Calculated properties

According to r2SCAN, orthorhombic Sc3InO2 in Pmmn, orthorhombic has a permittivity at 633 nm (ε1) of 7.6 and a permittivity at 633 nm (ε2) of 17.

At the r2SCAN level, tetragonal Ca2Cu7Zn in P-4m2, tetragonal shows a permittivity at 633 nm (ε1) of -15 and a permittivity at 633 nm (ε2) of 8.2.

According to r2SCAN, tetragonal CaLa2Pd4Sb3 in P-4m2, tetragonal has a permittivity at 633 nm (ε1) of 4.0 and a permittivity at 633 nm (ε2) of 17.

At the r2SCAN level, tetragonal AgAu6Bi in P4/mmm, tetragonal shows a permittivity at 633 nm (ε1) of -17 and a permittivity at 633 nm (ε2) of 16.

According to r2SCAN, orthorhombic SrNiGa3 in Cmcm, orthorhombic has a permittivity at 633 nm (ε1) of -6.6 and a permittivity at 633 nm (ε2) of 17.

According to r2SCAN, tetragonal Ba2Rh4BiSb3 in P-4m2, tetragonal has a permittivity at 633 nm (ε1) of -1.8 and a permittivity at 633 nm (ε2) of 11.

According to r2SCAN, tetragonal ScZn4 in I4/mmm, tetragonal has a permittivity at 633 nm (ε1) of -5.4 and a permittivity at 633 nm (ε2) of 11.

At the r2SCAN level, orthorhombic CuSbS in Pnma, orthorhombic shows a permittivity at 633 nm (ε1) of 15 and a permittivity at 633 nm (ε2) of 11.

At the r2SCAN level, tetragonal Y2MgSnC in P4/mmm, tetragonal shows a permittivity at 633 nm (ε1) of 12 and a permittivity at 633 nm (ε2) of 16.

According to r2SCAN, hexagonal ScMg2 in P6/mmm, hexagonal has a permittivity at 633 nm (ε1) of -9.2 and a permittivity at 633 nm (ε2) of 12.

According to r2SCAN, tetragonal Ca3ScZn4 in P4/mmm, tetragonal has a permittivity at 633 nm (ε1) of -2.9 and a permittivity at 633 nm (ε2) of 8.2.

At the r2SCAN level, tetragonal Ag5InSn in P4/mmm, tetragonal shows a permittivity at 633 nm (ε1) of -13 and a permittivity at 633 nm (ε2) of 9.4.

According to r2SCAN+rVV10, orthorhombic BaMgSnSb2 in Cmc2_1, orthorhombic has a permittivity at 633 nm (ε1) of 9.7 and a permittivity at 633 nm (ε2) of 17.

At the r2SCAN level, tetragonal Ag2CuGaSe4 in I-4, tetragonal shows a permittivity at 633 nm (ε1) of 0.08 and a permittivity at 633 nm (ε2) of 1.1.

According to r2SCAN, cubic YPt4Cu in F-43m, cubic has a permittivity at 633 nm (ε1) of 1.4 and a permittivity at 633 nm (ε2) of 23.

According to r2SCAN, cubic MgHfRuRh in F-43m, cubic has a permittivity at 633 nm (ε1) of -5.5 and a permittivity at 633 nm (ε2) of 13.

According to r2SCAN+rVV10, monoclinic C18H8N5S2 in P2_1/m, monoclinic has a permittivity at 633 nm (ε1) of 2.8 and a permittivity at 633 nm (ε2) of 4.1.

According to r2SCAN, tetragonal ordered Hf0.5Ti0.5Rh in P4/mmm, tetragonal has a permittivity at 633 nm (ε1) of 2.0 and a permittivity at 633 nm (ε2) of 22.

At the r2SCAN+rVV10 level, cubic Au4Bi3Sb in Pm-3m, cubic shows a permittivity at 633 nm (ε1) of -22 and a permittivity at 633 nm (ε2) of 28.

According to r2SCAN, monoclinic La4CNF2 in P2/m, monoclinic has a permittivity at 633 nm (ε1) of -1.1 and a permittivity at 633 nm (ε2) of 3.9.

At the r2SCAN level, Ni2IrTe4 in C2/m shows a permittivity at 633 nm (ε1) of -4.0 and a permittivity at 633 nm (ε2) of 16.

At the r2SCAN level, monoclinic CaAg2In2 in C2/m, monoclinic shows a permittivity at 633 nm (ε1) of -7.5 and a permittivity at 633 nm (ε2) of 18.

At the r2SCAN level, orthorhombic ScCuB in Cmcm, orthorhombic shows a permittivity at 633 nm (ε1) of 8.7 and a permittivity at 633 nm (ε2) of 17.

At the r2SCAN level, orthorhombic Y2AgS in Cmcm, orthorhombic shows a permittivity at 633 nm (ε1) of -8.6 and a permittivity at 633 nm (ε2) of 9.3.